Calculated properties

crystal; symmetry; case; theory; result
TaRuIrGa; I-4m2; 193Ir Mössbauer spectrum; r2SCAN meta-GGA; "electric quadrupole splitting at the iridium nucleus 1.80 mm/s; principal component of the electric field gradient at the iridium site 11.7 ×10²¹ V/m²; asymmetry parameter η of the Ir EFG tensor 0.00"
Fe5Ir; Cmmm; 193Ir Mössbauer spectrum; r2SCAN meta-GGA; "electric quadrupole splitting at the iridium nucleus -0.31 mm/s; principal component of the electric field gradient at the iridium site -1.90 ×10²¹ V/m²; asymmetry parameter η of the Ir EFG tensor 0.61"
Ba3Pd3Au2; Cmcm; 197Au Mössbauer spectrum; r2SCAN meta-GGA; "electric quadrupole splitting at the gold nucleus 3.34 mm/s; principal component of the electric field gradient at the gold site 31.5 ×10²¹ V/m²; asymmetry parameter η of the Au EFG tensor 0.12"
CsAuAmSe3; Cmcm; 197Au Mössbauer spectrum; r2SCAN+rVV10; "electric quadrupole splitting at the gold nucleus -1.12 mm/s; principal component of the electric field gradient at the gold site -10.6 ×10²¹ V/m²; asymmetry parameter η of the Au EFG tensor 0.03"
Pd15AuSn4; P4/mmm; 197Au Mössbauer spectrum; r2SCAN meta-GGA; "electric quadrupole splitting at the gold nucleus 0.25 mm/s; principal component of the electric field gradient at the gold site 2.36 ×10²¹ V/m²; asymmetry parameter η of the Au EFG tensor 0.00"
IrF₅; C2/c; 193Ir Mössbauer spectrum; r2SCAN+rVV10; "electric quadrupole splitting at the iridium nucleus -6.89 mm/s; principal component of the electric field gradient at the iridium site -43.6 ×10²¹ V/m²; asymmetry parameter η of the Ir EFG tensor 0.38"
AuSn₃As₂; Immm; 197Au Mössbauer spectrum; r2SCAN meta-GGA; "electric quadrupole splitting at the gold nucleus -0.65 mm/s; principal component of the electric field gradient at the gold site -5.71 ×10²¹ V/m²; asymmetry parameter η of the Au EFG tensor 0.64"
Ba3ZnIrO6; C2/c; 193Ir Mössbauer spectrum; r2SCAN meta-GGA; "electric quadrupole splitting at the iridium nucleus 4.18 mm/s; principal component of the electric field gradient at the iridium site 23.6 ×10²¹ V/m²; asymmetry parameter η of the Ir EFG tensor 0.97"
K₄RhIr₃Se₈; R-3m; 193Ir Mössbauer spectrum; r2SCAN meta-GGA; "electric quadrupole splitting at the iridium nucleus 1.35 mm/s; principal component of the electric field gradient at the iridium site 8.67 ×10²¹ V/m²; asymmetry parameter η of the Ir EFG tensor 0.19"
Sc₃IrCu₂; P-3m1; 193Ir Mössbauer spectrum; r2SCAN meta-GGA; electric quadrupole splitting at the iridium nucleus -0.05 mm/s
CaAu₆Zn₂; P6/mmm; 197Au Mössbauer spectrum; r2SCAN meta-GGA; "electric quadrupole splitting at the gold nucleus -2.45 mm/s; principal component of the electric field gradient at the gold site -22.8 ×10²¹ V/m²; asymmetry parameter η of the Au EFG tensor 0.25"
CaAuBi2; P4/nmm; 197Au Mössbauer spectrum; r2SCAN+rVV10; "electric quadrupole splitting at the gold nucleus -0.22 mm/s; principal component of the electric field gradient at the gold site -2.03 ×10²¹ V/m²; asymmetry parameter η of the Au EFG tensor 0.00"
SrIrAs; I4₁md; 193Ir Mössbauer spectrum; r2SCAN meta-GGA; "electric quadrupole splitting at the iridium nucleus 3.35 mm/s; principal component of the electric field gradient at the iridium site 19.2 ×10²¹ V/m²; asymmetry parameter η of the Ir EFG tensor 0.92"
SrMg₂Au₂In; P-3m1; 197Au Mössbauer spectrum; r2SCAN meta-GGA; "electric quadrupole splitting at the gold nucleus 0.81 mm/s; principal component of the electric field gradient at the gold site 7.66 ×10²¹ V/m²; asymmetry parameter η of the Au EFG tensor 0.00"
Fe6NiIr; Cmmm; 193Ir Mössbauer spectrum; r2SCAN meta-GGA; "electric quadrupole splitting at the iridium nucleus 1.84 mm/s; principal component of the electric field gradient at the iridium site 11.8 ×10²¹ V/m²; asymmetry parameter η of the Ir EFG tensor 0.28"
RbKAuSb; Ama2; 197Au Mössbauer spectrum; r2SCAN+rVV10; "electric quadrupole splitting at the gold nucleus -5.20 mm/s; principal component of the electric field gradient at the gold site -49.1 ×10²¹ V/m²; asymmetry parameter η of the Au EFG tensor 0.01"
Ag₃AuIn₃O₈; P-1; 197Au Mössbauer spectrum; r2SCAN meta-GGA; "electric quadrupole splitting at the gold nucleus 0.67 mm/s; principal component of the electric field gradient at the gold site 5.99 ×10²¹ V/m²; asymmetry parameter η of the Au EFG tensor 0.58"
SrRuIrB₂; I-4m2; 193Ir Mössbauer spectrum; r2SCAN meta-GGA; "electric quadrupole splitting at the iridium nucleus 6.35 mm/s; principal component of the electric field gradient at the iridium site 41.2 ×10²¹ V/m²; asymmetry parameter η of the Ir EFG tensor 0.00"
Ta₄AuSiC₂; P-6m2; 197Au Mössbauer spectrum; r2SCAN meta-GGA; "electric quadrupole splitting at the gold nucleus -4.55 mm/s; principal component of the electric field gradient at the gold site -42.9 ×10²¹ V/m²; asymmetry parameter η of the Au EFG tensor 0.00"
Sr₃Au₂In; P4/mmm; 197Au Mössbauer spectrum; r2SCAN meta-GGA; "electric quadrupole splitting at the gold nucleus -0.17 mm/s; principal component of the electric field gradient at the gold site -1.59 ×10²¹ V/m²; asymmetry parameter η of the Au EFG tensor 0.00"
Ti6IrCu; I4/mmm; 193Ir Mössbauer spectrum; r2SCAN meta-GGA; "electric quadrupole splitting at the iridium nucleus -2.46 mm/s; principal component of the electric field gradient at the iridium site -15.9 ×10²¹ V/m²; asymmetry parameter η of the Ir EFG tensor 0.00"
Zr₂VIr₃; P6₃/mmc; 193Ir Mössbauer spectrum; r2SCAN meta-GGA; "electric quadrupole splitting at the iridium nucleus -2.71 mm/s; principal component of the electric field gradient at the iridium site -17.4 ×10²¹ V/m²; asymmetry parameter η of the Ir EFG tensor 0.22"
IrPdZn6; Pmm2; 193Ir Mössbauer spectrum; r2SCAN meta-GGA; "electric quadrupole splitting at the iridium nucleus -0.93 mm/s; principal component of the electric field gradient at the iridium site -5.45 ×10²¹ V/m²; asymmetry parameter η of the Ir EFG tensor 0.80"
PdAuZnAl; P4mm; 197Au Mössbauer spectrum; r2SCAN meta-GGA; "electric quadrupole splitting at the gold nucleus -0.55 mm/s; principal component of the electric field gradient at the gold site -5.19 ×10²¹ V/m²; asymmetry parameter η of the Au EFG tensor 0.00"
Y₂Au₃Al₆; P-62m; 197Au Mössbauer spectrum; r2SCAN meta-GGA; "electric quadrupole splitting at the gold nucleus 0.76 mm/s; principal component of the electric field gradient at the gold site 6.57 ×10²¹ V/m²; asymmetry parameter η of the Au EFG tensor 0.76"
AgIrO₃; P-1; 193Ir Mössbauer spectrum; r2SCAN meta-GGA; "electric quadrupole splitting at the iridium nucleus -0.81 mm/s; principal component of the electric field gradient at the iridium site -5.23 ×10²¹ V/m²; asymmetry parameter η of the Ir EFG tensor 0.08"
IrAl₄Ge; I4₁/amd; 193Ir Mössbauer spectrum; r2SCAN meta-GGA; electric quadrupole splitting at the iridium nucleus -0.14 mm/s
Ti₆IrSb; Pm-3; 193Ir Mössbauer spectrum; r2SCAN meta-GGA; "electric quadrupole splitting at the iridium nucleus -0.07 mm/s; principal component of the electric field gradient at the iridium site -0.47 ×10²¹ V/m²; asymmetry parameter η of the Ir EFG tensor 0.37"
Y₃IrSn₃; C2/m; 193Ir Mössbauer spectrum; r2SCAN meta-GGA; "electric quadrupole splitting at the iridium nucleus 2.69 mm/s; principal component of the electric field gradient at the iridium site 16.3 ×10²¹ V/m²; asymmetry parameter η of the Ir EFG tensor 0.66"
Mg₂Au₂Bi; P4/mbm; 197Au Mössbauer spectrum; r2SCAN meta-GGA; "electric quadrupole splitting at the gold nucleus -1.39 mm/s; principal component of the electric field gradient at the gold site -12.8 ×10²¹ V/m²; asymmetry parameter η of the Au EFG tensor 0.36"
KAg2IrBr8; P-1; 193Ir Mössbauer spectrum; r2SCAN+rVV10; "electric quadrupole splitting at the iridium nucleus -1.90 mm/s; principal component of the electric field gradient at the iridium site -12.0 ×10²¹ V/m²; asymmetry parameter η of the Ir EFG tensor 0.38"
IrPtGa₂; P4/mmm; 193Ir Mössbauer spectrum; r2SCAN meta-GGA; "electric quadrupole splitting at the iridium nucleus 2.55 mm/s; principal component of the electric field gradient at the iridium site 16.5 ×10²¹ V/m²; asymmetry parameter η of the Ir EFG tensor 0.00"